{"formula": "aqueous reaction H2F2O2Si2 (SMILES F[Si]1(F)O[SiH2]O1) + H3PO4 → SiF2(OSiH2OH)(OP(O)(OH)2)", "case": "1 M undissociated species in pure water, implicit solvent only", "xc": "ωB97M-V/SMD//B3LYP-D4", "remark": "checked against only a few measurements", "ΔG_rxn at 25 °C [kJ/mol]": -92.2, "Δ_rE (electronic) [kJ/mol]": -142.3}
{"formula": "the aqueous cleavage of the Si-Si bond of SiH(SiH3)F-SiH3 (a cluster model of silicon) by water (helped by NH3)", "case": "3 further explicit waters, etchant at 1 mol/L, associative path", "xc": "r2SCAN-D4/SMD//B3LYP-D4", "remark": "this method missed its lab check", "complexation free energy at 25 °C (reactant complex minus separated reactants) [kJ/mol]": 21.7, "ΔG_TS1 referenced to the separate reactants (Si–O bond making and H transfer, T = 25 °C) [kJ/mol]": 17.5, "ΔG(INT) vs. separated reactants (adduct, 25 °C) [kJ/mol]": 15.5, "ΔG(TS2) vs. separated reactants (Si-Si breaks, H transfer, 25 °C) [kJ/mol]": 47.2, "ΔG of the product complex vs. separated reactants (25 °C) [kJ/mol]": -89.1}